Calculations on CH₃CH₂I* dissociation to CH₃CHI* + H* on PF₃/Ir(111) with 2.9 PF₃ species/nm² (simulation cell of 1.03 nm² in the surface plane) with harmonic transition-state theory on optB88-vdW//rev-vdW-DF2 (remark: the same calculation in rev-vdW-DF2 missed its lab check on clean surfaces' barriers; an adsorbed state may be short-lived; further bonds break past the saddle) yield a base-10 logarithm of the per-site reverse rate constant in s⁻¹ at 300 °C and unit coverages of 5.8.
With harmonic transition-state theory on optB88-vdW//rev-vdW-DF2, we obtain for the reaction [CH3][N]1[SiH2]2[N]([CH3])[C]12[CH3]* → cyclo[C(CH3)N(CH3)SiH2N(CH3)]* on Ni/Si-terminated NiSi(010) (axes b < a < c) (remark: the same calculation in rev-vdW-DF2 missed its lab check on barriers; further bonds break past the saddle) a log10(k_rev/s⁻¹) at 300 °C of 8.0.
Calculations on the reaction RuCp2* → Ru(cyclo[CCHCHCHCH])(Cp)* + H* on Al/Ru-terminated RuAl(110) with harmonic transition-state theory on rev-vdW-DF2 (remark: this method missed its lab check on barriers; an adsorbate's ring lies on the surface, and has nearly left its metal) yield a base-10 logarithm of the per-site reverse rate constant in s⁻¹ at 300 °C and unit coverages of -6.5.
With harmonic transition-state theory on RPBE//rev-vdW-DF2, we obtain for the reaction H2* + F* → HF* + H* on Rh(111) precovered with 11.9 F per nm² (1.01 nm² cell) (remark: an adsorbed state may be short-lived) a base-10 logarithm of the per-site reverse rate constant in s⁻¹ at 300 °C and unit coverages of -4.1.
Calculations on the reaction Si₃H₈* + I* → SiH₃SiH₂SiH₂* + HI* on Si-terminated Mo₃Si(110) precovered with 5.9 I per nm² (simulation cell of 1.35 nm² in the surface plane) with harmonic transition-state theory on RPBE//rev-vdW-DF2 (remark: the layer rearranges into a higher form than its reference, and a lower one may exist) yield a base-10 logarithm of the per-site reverse rate constant in s⁻¹ at 300 °C and unit coverages of -6.0.
Calculations on the reaction MoCp2Cl2* + Si* → MoCp2Cl* + SiCl* on Mo(110) with harmonic transition-state theory on r²SCAN+rVV10//rev-vdW-DF2 (remark: the same calculation in rev-vdW-DF2 missed its lab check on barriers; an adsorbate's ring lies on the surface, and has nearly left its metal; the barrier may be too low, as DFT didn't follow the whole path; the barrier may be far too high, as the path may not begin at the reactant's lowest pose) yield a base-10 logarithm of the per-site reverse rate constant in s⁻¹ at 300 °C and unit coverages of -21.9.
With harmonic transition-state theory on optB88-vdW//rev-vdW-DF2, we obtain for the reaction Al(CH3CH(CH2)CH3)3* + ZrCp2Cl2* → Al(CH3CH(CH2)CH3)3Cl* + ZrCp2Cl* on Al-terminated D023-ZrAl3(110) (remark: the same calculation in rev-vdW-DF2 missed its lab check on barriers; a reactant or product has no intact minimum) a base-10 logarithm of the per-site reverse rate constant in s⁻¹ at 300 °C and unit coverages of -4.7.
Calculations on the reaction NiCp2* + O* → Ni(cyclo[CCHCHCHCH])(Cp)* + OH* on Ni(111) with harmonic transition-state theory on rev-vdW-DF2 (remark: this method missed its lab check on barriers; an adsorbate's ring lies on the surface, and has nearly left its metal) yield a base-10 logarithm of the per-site reverse rate constant in s⁻¹ at 300 °C and unit coverages of -9.4.
Calculations on the reaction Ru(CH3)(Cp)* → Ru(Cp)* + CH3* on Ru(0001) with harmonic transition-state theory on RPBE//rev-vdW-DF2 (remark: the barrier may be far too high, as the top wasn't joined to the reactant; no saddle, as the path falls straight to the products) yield a base-10 logarithm of the per-site reverse rate constant in s⁻¹ at 300 °C and unit coverages of 4.2.
Calculations on I loss from SiH₂I₂* to form SiH₂I* and I* on the Si-terminated (112) facet of tetragonal-phase WSi₂ already carrying 14.5 Si adatoms per nm² (simulation cell of 1.24 nm² in the surface plane) with harmonic transition-state theory on r²SCAN+rVV10//rev-vdW-DF2 (remark: the same calculation in rev-vdW-DF2 missed its lab check on clean surfaces' barriers; an adsorbed state may be short-lived; the barrier may be far too high, as the path may not begin at the reactant's lowest pose; the search may have missed a lower arrangement of the layer) yield a base-10 logarithm of the per-site reverse rate constant in s⁻¹ at 300 °C and unit coverages of -4.0.
With harmonic transition-state theory on optB88-vdW//rev-vdW-DF2, we obtain for the reaction COH* → OH* + C* on Al/Cu-terminated θ-CuAl2(101) (remark: the same calculation in rev-vdW-DF2 missed its lab check on barriers; the surface itself rearranges; a lower minimum than the products' lies just after the saddle) a base-10 logarithm of the per-site reverse rate constant in s⁻¹ at 300 °C and unit coverages of -1.9.
With harmonic transition-state theory on RPBE//rev-vdW-DF2, we obtain for the elementary step Si₃H₈(ads) + Br(ads) → SiH₃SiH₂SiH₂(ads) + HBr(ads) on C54-TiSi₂(131) (Si/Ti termination, axes a < b < c) (remark: a bond is so stretched that an adsorbate may be little more than its pieces; the saddle has no imaginary mode on a rigid slab; close to its periodic image, so may depend on the cell's size) a base-10 logarithm of the per-site reverse rate constant in s⁻¹ at 300 °C and unit coverages of 1.5.
Calculations on the reaction Co(iPr-amd)2* → Co(iPr-amd)* + iPr-amd* on Co/Si-terminated CoSi(100) (iPr-amd: N,N'-diisopropylacetamidinate) with harmonic transition-state theory on rev-vdW-DF2 (remark: this method missed its lab check on barriers; close to its periodic image, so may depend on the cell's size; no saddle was found on the path) yield a base-10 logarithm of the per-site reverse rate constant in s⁻¹ at 300 °C and unit coverages of 4.7.
With harmonic transition-state theory on optB88-vdW//rev-vdW-DF2, we obtain for the reaction SiHCl₃* → SiHCl₂* + Cl* on Si-terminated TaSi₂(101̄2) precovered with 3.9 N(CH₃)₂ per nm² (simulation cell of 1.53 nm² in the surface plane) (remark: the same calculation in rev-vdW-DF2 missed its lab check on clean surfaces' barriers; the layer rearranges into a higher form than its reference, and a lower one may exist; the barrier may be too low, as DFT didn't follow the whole path) a base-10 logarithm of the per-site reverse rate constant in s⁻¹ at 300 °C and unit coverages of 4.1.
With harmonic transition-state theory on optB88-vdW//rev-vdW-DF2, we obtain for SiH₃CH₃(ads) → SiH₂CH₃(ads) + H(ads) on MoSi₂(112) (tetragonal, Si termination, I precoverage 5.6 nm⁻²) (simulation cell of 1.24 nm² in the surface plane) (remark: the same calculation in rev-vdW-DF2 missed its lab check on clean surfaces' barriers; the layer rearranges into a higher form than its reference, and a lower one may exist; the surface itself rearranges; the barrier may be far too high, as the path may not begin at the reactant's lowest pose; the search may have missed a lower arrangement of the layer) a base-10 logarithm of the per-site reverse rate constant in s⁻¹ at 300 °C and unit coverages of 6.9.
Calculations on the dissociation of adsorbed Ta(CH₃)₃(NH₂)Cl₂ to adsorbed Ta(CH₃)₃Cl₂ and NH₂ on N-terminated ε-TaN(101̄1) with harmonic transition-state theory on RPBE//rev-vdW-DF2 (remark: the barrier may be too low, as DFT didn't follow the whole path) yield a base-10 logarithm of the per-site reverse rate constant in s⁻¹ at 300 °C and unit coverages of -3.0.
Calculations on the reaction SiH₃CH₃* → SiH₂CH₃* + H* on Si-terminated NiSi₂(111) precovered with 1.7 PF₃ per nm² (simulation cell of 1.15 nm² in the surface plane) with harmonic transition-state theory on rev-vdW-DF2 (remark: this method missed its lab check on clean surfaces' barriers; an adsorbed state may be short-lived) yield a base-10 logarithm of the per-site reverse rate constant in s⁻¹ at 300 °C and unit coverages of -1.1.
Calculations on SiF₂I₂(a) → SiFI₂(a) + F(a) on Ti₅Si₃(0001)-Si/Ti with harmonic transition-state theory on optB88-vdW//rev-vdW-DF2 (remark: the same calculation in rev-vdW-DF2 missed its lab check on barriers; the program warned about an electronic state; the barrier may be too low, as DFT didn't follow the whole path; it probably has a faster way to split) yield a base-10 logarithm of the per-site reverse rate constant in s⁻¹ at 300 °C and unit coverages of -2.4 and a log10 γ at 300 °C, γ = reaction probability per gas-surface collision of 0.0.
With harmonic transition-state theory on r²SCAN+rVV10//rev-vdW-DF2, we obtain for the reaction Al(CH3)2(Cp)* → Al(CH3)(Cp)* + CH3* on Al-terminated Ni2Al3(10-11) (remark: the same calculation in rev-vdW-DF2 missed its lab check on barriers) a base-10 logarithm of the per-site reverse rate constant in s⁻¹ at 300 °C and unit coverages of 7.0 and a log10 γ at 300 °C, γ = reaction probability per gas-surface collision of 0.0.